DFT results

[optB88-vdW//r2SCAN+rVV10] amorphous WO3 with 4.1 OH per nm² (a model of tungsten's native oxide), inhibitor layer of aniline (bound by aniline + OH* → C6H6N* + H2O), 1.46 nm² cell (remark: r2SCAN+rVV10 missed its lab check on layers' densities and losses; one patch of a glass that a learned potential made; this layer may not form): reaction energy per added molecule (from 0 to 0.7 per nm²) = -0.14 eV, reaction energy per added molecule (from 0.7 to 1.4 per nm²) = -0.34 eV, reaction energy per added molecule (from 1.4 to 2 per nm²) = -0.12 eV, reaction energy per added molecule (from 2 to 2.7 per nm²) = 0.02 eV, reaction energy per added molecule (from 2.7 to 3.4 per nm²) = 0.42 eV
[scalar-relativistic LDA] pair of neutral Cr and Y atoms in vacuum, lowest-lying state found, central collision (b = 0), energy in the centre-of-mass frame (remark: not checked against measurements): distance of closest approach (at 1 eV) = 1.651 Å, distance of closest approach (at 3 eV) = 1.577 Å, distance of closest approach (at 10 eV) = 1.431 Å, distance of closest approach (at 30 eV) = 1.246 Å, distance of closest approach (at 100 eV) = 1.013 Å, distance of closest approach (at 300 eV) = 0.800 Å
[LAK on r2SCAN geometries] amorphous In-Ga-Zn oxide (In:Ga:Zn = 3:1:1), O atom (bonded to 2 In, 1 Ga and 1 Zn; 3.69 Å from the defect) at interstitial H (charge -1; as a hydroxyl; nearest metals Zn at 2.3 Å, Zn at 2.4 Å, Ga at 2.5 Å, Ga at 2.6 Å and In at 2.6 Å) (remark: such values missed their lab check; a learned potential made the glass; it may ionize in a larger cell; metals trap two of the electrons, and in HSE06 such forms are almost never as stable as charge +1): quadrupole coupling C_Q of ¹⁷O = 3.01 MHz
[transition-state theory on PBEsol with r2SCAN+rVV10's prefactor] Cu monomer on W(100) (remark: the same calculation in r2SCAN+rVV10 missed its lab check on barriers): rate per path of hopping in the second easiest direction (25 °C) = 0.010 s⁻¹, rate per path of hopping in the second easiest direction (100 °C) = 8.6 s⁻¹, rate per path of hopping in the second easiest direction (250 °C) = 18000 s⁻¹, rate per path of hopping in the second easiest direction (400 °C) = 1.2e+06 s⁻¹
[LDA] Hf0.5Zr0.5O2 (polar orthorhombic Pca2₁) doped with Al on 6.25% of the cation sublattice and charge-balanced by vacancies on 1.56% of O sites, σ = 0, single SQS configuration, Hf15Zr15Al2O63 (remark: not checked against measurements): lattice constant a = 5.179 Å, lattice constant b = 4.977 Å, lattice constant c = 5.004 Å
[HSE06 at r2SCAN's lattice] zinc blende indium monophosphide (F-43m), H_i–C_P pair, charge 0, C3v symmetry, local vibrational mode: the 2nd highest of 4, a bend or wag of H across its bond to C, 2-fold degenerate: harmonic wavenumber (64-site cell, one k-point) = 706 cm-1
[B3LYP-D4/C-PCM] the first intermediate in the aqueous cleavage of the Si-Cl bond of SiCl3-Cl by water (helped by HF), 3 further explicit waters, etchant at 1 mol/L, associative path; at this point: adduct: Si-Cl distance (bond to the leaving group) = 2.271 Å, Si-F distance (new bond) = 1.692 Å, angle between the new bond and the bond to the leaving group = 180 degrees
[r2SCAN] amorphous InGaZnO4 generated with a cooling rate of 270 K/ps, O atom (bonded to 2 In and 1 Zn; 3.05 Å from the defect) at interstitial H (charge +1; as a hydroxyl; nearest metals Zn at 2.5 Å, In at 2.8 Å, In at 2.8 Å, Ga at 3.0 Å and In at 3.1 Å) (remark: such values missed their lab check; a learned potential made the glass): quadrupole coupling C_Q of ¹⁷O = 5.69 MHz, field-gradient asymmetry η = 0.77